Computed values

| compound | symmetry | expt. | method | formation energy [eV/atom] |
|---|---|---|---|---|
| fluorite-type LuH₂ | Fm3̄m | formation enthalpy = -208 kJ/mol | GGA-PBE | -0.7 |
| Pt₂AcGe | Cmcm | - | r²SCAN | -1.1 |
| MoPbLi₂O₆ | R3 | - | r²SCAN+rVV10 | -1.9 |
| CaSbAsO6 | P312 | - | r²SCAN | -2.0 |
| BaRaH₄ | Pmc2₁ | - | r²SCAN | -0.6 |
| Al₄Pa | Cmcm | - | r²SCAN | -0.2 |
| Ir₅Th₄Ba | Cmcm | - | GGA-PBE | -0.8 |
| NbSiS | Immm | - | GGA-PBE | -0.7 |